First-principles data

When ordered O-for-Si substitution (1 per 16 Si sites) in Si (Fd$\bar{3}$m, No. 227) (neutral Imm2 Si$_{15}$O cell, uniaxial tension along [111], other stress components relaxed) is calculated with DFT (r2SCAN) (remark: the cell distorts with no load, and only one orientation of that was followed), the bond length d of the most stretched Si–Si pair at a tensile strain of 12.5% is 2.608 Å, the bond length d of the most stretched Si–Si pair at a tensile strain of 15% is 2.689 Å, the bond length d of the most stretched Si–Si pair at a tensile strain of 17.5% is 2.804 Å, the bond length d of the most stretched Si–Si pair at a tensile strain of 20% is 2.941 Å and the bond length d of the most stretched Si–Si pair at a tensile strain of 22.5% is 3.178 Å. When CoSi$_2$ (Fm$\bar{3}$m, No. 225) (cubic fluorite phase, isotropic in-plane tensile strain in (110), stress-free along the normal) is calculated with DFT (r2SCAN), the Si–Si bond length (most elongated bond, biaxial strain ε = 0%) is 2.656 Å, the Si–Si bond length (most elongated bond, biaxial strain ε = 0.8%) is 2.704 Å, the Si–Si bond length (most elongated bond, biaxial strain ε = 2%) is 2.779 Å and the Si–Si bond length (most elongated bond, biaxial strain ε = 4%) is 2.916 Å. When MoSi$_2$ (I4/mmm, No. 139) (C11b structure, (110)[1$\bar{1}$1] shear, all other stress components relaxed) is calculated with DFT (r2SCAN), the Si–Si distance for the most elongated Si–Si neighbor pair under 0% shear strain is 2.628 Å, the Si–Si distance for the most elongated Si–Si neighbor pair under 1.4% shear strain is 2.644 Å, the Si–Si distance for the most elongated Si–Si neighbor pair under 3.5% shear strain is 2.670 Å, the Si–Si distance for the most elongated Si–Si neighbor pair under 7% shear strain is 2.719 Å, the Si–Si distance for the most elongated Si–Si neighbor pair under 10.5% shear strain is 2.769 Å and the Si–Si distance for the most elongated Si–Si neighbor pair under 14% shear strain is 2.823 Å. When WSi$_2$ (I4/mmm, No. 139) (C11b-type, [100] tensile loading, transverse and shear stresses relaxed) is calculated with DFT (r2SCAN), the bond length d of the most stretched Si–Si pair at a tensile strain of 0% is 2.628 Å, the bond length d of the most stretched Si–Si pair at a tensile strain of 1% is 2.636 Å, the bond length d of the most stretched Si–Si pair at a tensile strain of 2.5% is 2.647 Å, the bond length d of the most stretched Si–Si pair at a tensile strain of 5% is 2.667 Å, the bond length d of the most stretched Si–Si pair at a tensile strain of 7.5% is 2.688 Å and the bond length d of the most stretched Si–Si pair at a tensile strain of 10% is 2.710 Å.